First-principles data

According to r2SCAN+rVV10, Ba8PtN2 (space group C2/m) has an average Bader volume of Ba of 56.8 Å3, an average Bader volume of Pt of 45.4 Å3 and an average Bader volume of N of 25.6 Å3.
At the r2SCAN level, double perovskite RuGdSr2O6 shows an average Bader volume of Sr of 16.6 Å3, an average Bader volume of Gd of 13.9 Å3, an average Bader volume of Ru of 9.7 Å3 and an average Bader volume of O of 13.7 Å3.
At the r2SCAN level, SnSr4O6 (space group R-3c) shows an average Bader volume of Sr of 16.9 Å3, an average Bader volume of Sn of 9.9 Å3 and an average Bader volume of O of 15.4 Å3.
According to r2SCAN, ZrGaSbO6 (space group P42nm) has an average Bader volume of Ga of 7.2 Å3, an average Bader volume of Zr of 9.9 Å3, an average Bader volume of Sb of 8.9 Å3 and an average Bader volume of O of 12.9 Å3.
At the r2SCAN level, Ba2Rh12Si7 (space group P-6) shows an average Bader volume of Ba of 21.0 Å3, an average Bader volume of Rh of 17.2 Å3 and an average Bader volume of Si of 11.2 Å3.
According to r2SCAN, Sn8MgSr2 (space group P4/mmm) has an average Bader volume of Sr of 19.1 Å3, an average Bader volume of Mg of 6.5 Å3 and an average Bader volume of Sn of 33.3 Å3.
According to r2SCAN, PtYP (space group P-6m2) has an average Bader volume of Y of 14.4 Å3, an average Bader volume of Pt of 23.5 Å3 and an average Bader volume of P of 19.2 Å3.
At the r2SCAN level, FeNa3H7 (space group P42/mnm) shows an average Bader volume of Na of 9.4 Å3, an average Bader volume of Fe of 10.9 Å3 and an average Bader volume of H of 9.8 Å3.
According to r2SCAN, BaCa2As2O8 (space group R-3) has an average Bader volume of Ba of 22.3 Å3, an average Bader volume of Ca of 12.0 Å3, an average Bader volume of As of 7.5 Å3 and an average Bader volume of O of 14.3 Å3.
At the r2SCAN level, Sn2Pd9Zr (space group P4/mmm) shows an average Bader volume of Zr of 12.3 Å3, an average Bader volume of Pd of 16.5 Å3 and an average Bader volume of Sn of 15.7 Å3.
According to r2SCAN, PtSc5 (space group C2/m) has an average Bader volume of Sc of 19.6 Å3 and an average Bader volume of Pt of 35.0 Å3.
According to r2SCAN, RuCd2F8 (space group C2/m) has an average Bader volume of Cd of 14.8 Å3, an average Bader volume of Ru of 10.4 Å3 and an average Bader volume of F of 14.3 Å3.